{"formula": "In₀.₂₅Al₀.₀₆₂₅Ga₀.₆₈₇₅As/AlP₀.₈₇₅As₀.₁₂₅ heterojunction, pseudomorphic on GaAs(001)", "xc": "HSE06+SOC", "CBM of AlP0.875As0.125 relative to In0.25Al0.0625Ga0.6875As [eV]": -0.098, "VBM of In0.25Al0.0625Ga0.6875As relative to AlP0.875As0.125 [eV]": 0.908, "computed band gap Eg of In₀.₂₅Al₀.₀₆₂₅Ga₀.₆₈₇₅As [eV]": 1.055, "computed band gap Eg of AlP0.875As0.125 [eV]": 1.864}
{"formula": "Pb₀.₅Sr₀.₅ZrO₃/BaSn₀.₂₅Hf₀.₇₅O₃ heterojunction, pseudomorphic on LaScO₃(001)", "xc": "a dielectric-dependent hybrid+SOC", "remark": "this method failed a lab check: barrier for electrons", "CBM of BaSn0.25Hf0.75O3 relative to Pb0.5Sr0.5ZrO3 [eV]": 0.763}
{"formula": "MgS₀.₆₂₅Se₀.₁₂₅Te₀.₂₅/ZnTe₀.₁₈₇₅Se₀.₈₁₂₅ heterojunction, pseudomorphic on InP(001)", "xc": "HSE06+SOC", "CBM of ZnTe0.1875Se0.8125 relative to MgS0.625Se0.125Te0.25 [eV]": -0.596, "VBM of MgS0.625Se0.125Te0.25 relative to ZnTe0.1875Se0.8125 [eV]": -0.601, "computed band gap Eg of MgS₀.₆₂₅Se₀.₁₂₅Te₀.₂₅ [eV]": 3.066, "computed band gap Eg of ZnTe0.1875Se0.8125 [eV]": 1.869}
{"formula": "GaAs/GaAs0.8125Sb0.1875 on GaAs(001)", "xc": "HSE06+SOC", "CBM of GaAs₀.₈₁₂₅Sb₀.₁₈₇₅ relative to GaAs [eV]": -0.010, "VBM of GaAs relative to GaAs₀.₈₁₂₅Sb₀.₁₈₇₅ [eV]": -0.305, "computed band gap Eg of GaAs [eV]": 1.304, "computed band gap Eg of GaAs₀.₈₁₂₅Sb₀.₁₈₇₅ [eV]": 0.989}
{"formula": "β-In₀.₂₅Al₀.₇₅GaO₃/β-Ga₁.₇₅In₀.₂₅O₃ heterojunction, pseudomorphic on β-Ga₂O₃(010)", "xc": "a dielectric-dependent hybrid+SOC", "CBM of β-Ga1.75In0.25O3 relative to β-In0.25Al0.75GaO3 [eV]": -0.732, "computed band gap Eg of β-In0.25Al0.75GaO3 [eV]": 5.541, "computed band gap Eg of β-Ga1.75In0.25O3 [eV]": 4.846}
{"formula": "GaAs/ZnSe₀.₈₁₂₅S₀.₁₈₇₅ heterojunction, pseudomorphic on GaAs(110)", "xc": "HSE06+SOC", "remark": "this method failed a lab check: barrier for electrons", "CBM of ZnSe0.8125S0.1875 relative to GaAs [eV]": 0.038}
{"formula": "AlAs0.5625Sb0.4375/GaAs0.8125Sb0.1875 on GaP0.375Sb0.625(001)", "xc": "HSE06+SOC", "CBM of GaAs₀.₈₁₂₅Sb₀.₁₈₇₅ relative to AlAs₀.₅₆₂₅Sb₀.₄₃₇₅ [eV]": -0.538, "VBM of AlAs₀.₅₆₂₅Sb₀.₄₃₇₅ relative to GaAs₀.₈₁₂₅Sb₀.₁₈₇₅ [eV]": -0.354, "computed band gap Eg of AlAs₀.₅₆₂₅Sb₀.₄₃₇₅ [eV]": 1.554, "computed band gap Eg of GaAs₀.₈₁₂₅Sb₀.₁₈₇₅ [eV]": 0.663}
{"formula": "In₀.₆₂₅Al₀.₃₇₅As₀.₃₇₅P₀.₆₂₅/In₀.₇₅Al₀.₁₂₅Ga₀.₁₂₅As heterojunction, pseudomorphic on In₀.₈₇₅Al₀.₁₂₅P(001)", "xc": "HSE06+SOC", "CBM of In₀.₇₅Al₀.₁₂₅Ga₀.₁₂₅As relative to In₀.₆₂₅Al₀.₃₇₅As₀.₃₇₅P₀.₆₂₅ [eV]": -0.604, "VBM of In₀.₆₂₅Al₀.₃₇₅As₀.₃₇₅P₀.₆₂₅ relative to In₀.₇₅Al₀.₁₂₅Ga₀.₁₂₅As [eV]": -0.483, "computed band gap Eg of In₀.₆₂₅Al₀.₃₇₅As₀.₃₇₅P₀.₆₂₅ [eV]": 1.744, "computed band gap Eg of In₀.₇₅Al₀.₁₂₅Ga₀.₁₂₅As [eV]": 0.657}